DFT results

Calculations on the reaction SiH2CH3* + H* → SiH2* + CH4(g) (elimination from an adsorbed fragment; the group's CH3 leaves with the other site's H) at the two atoms of one dimer (Si-SiH2CH3 and Si-H) on otherwise H-covered Si(001)-2×1 (2.36 nm² cell) with HSE06-D3(BJ)//r²SCAN+rVV10 (remark: not checked against measurements; may be too high, as the path was followed without spin) yield an activation energy of 2.80 eV.
With optB88-vdW//r²SCAN+rVV10, we obtain for the reaction N-H* + Hf(OtBu)4 → N-Hf(OtBu)3* + tBuOH (Hf(OtBu)4 = tetrakis(tert-butoxo)hafnium) on amorphous Si3N4 with 4.3 NH2 and 4.3 NH per nm² (2.33 nm² cell) (remark: r2SCAN+rVV10 missed its lab check on barriers; its edge-sharing tetrahedra may be unusually reactive; one patch of a glass that a learned potential made; the slab has a lower form) an activation barrier from the adsorbed state of 0.52 eV and a transition-state energy referenced to the reactants at infinite separation of -1.12 eV.
Calculations on the reaction CF3C2H4SH → C3H4F3S* + H* (by S-H scission, opening one of the surface's Si-O bonds) on SiOCH, modeled as methylated amorphous SiO2 with 2.8 Si-CH3 and 1.4 OH per nm² (1.45 nm² periodic slab model) with ωB97M-V//r²SCAN+rVV10 (remark: r2SCAN+rVV10 missed its lab check on barriers; one patch of a glass that a learned potential made; the slab may have a lower form) yield an activation barrier from the adsorbed state of 1.61 eV and a transition-state energy referenced to the reactants at infinite separation of 0.87 eV.
With HSE06-D3(BJ)//r²SCAN+rVV10 with a ωB97M-V cluster correction, we obtain for the reaction Ge2H6(g) → GeH3* + GeH3* (dissociative adsorption; GeH3 goes to the Ge atom and GeH3 to the Si atom) at the two atoms of one dimer (bare Ge and bare Si) on otherwise H-covered Ge(001)-2×1 (2.56 nm² cell) (remark: r2SCAN+rVV10 missed its lab check on barriers) an activation energy from the adsorbed state of 1.02 eV, an apparent barrier referenced to separated reactants of 0.30 eV and an energetic span δE, max(Ej − Ei) with state j after state i of 1.02 eV.
With RPBE//r²SCAN+rVV10, we obtain for the ligand transfer F* + Hhfac → hfac* + HF, which hands hfac to a top Hf atom (originally bonded to 5 F and 1 O) on F-covered amorphous HfO2 (6.7 F atoms/nm²) (in-plane supercell area: 1.19 nm2) (remark: r2SCAN+rVV10 missed its lab check on barriers; a higher saddle may lie on the way; a lower path may exist; one patch of a glass that a learned potential made; the barrier may be largely the molecule's release from another site; the surface is metastable, as it has a lower form) an activation energy from the adsorbed state of 0.48 eV, an energy of the TS referenced to the separated reactants of 0.83 eV, a backward barrier from the adsorbed product state of 0.04 eV and a highest overall barrier between any state and a later state, with the desorption step counted of 0.83 eV.